HISS run on La3Hf2ScGa6 (Cmmm) (remark: doubtful: the cell and its end members may not have kept one structure) finished: energy of mixing from LaScGa2 and LaHfGa2 in the P4/mmm structure = -0.197 meV/atom